First-principles data

Within DFT (PBEsol), Sb_Si at the (103)[010] symmetric tilt grain boundary in C11b WSi2 (one solute atom per 1.00 nm²) (remark: not checked against measurements) is found to have a segregation energy from a substitutional site in bulk WSi2 (negative if bound) (most stable site) of -0.48 eV.

Within r2SCAN meta-GGA, B substituting for Si at the coincidence interface of tetragonal WSi2(110) with Si-terminated 3C-SiC(111) (one solute atom per 0.71 nm², matched at 4:9 surface cells, rotated by 0.2°, SiC strained by -1.7% and -2.5%) (remark: not checked against measurements; an idealized interface, with no sites tried inside the SiC) is found to have a segregation energy from a substitutional site in bulk WSi2 (negative if bound) (most stable site) of 0.02 eV.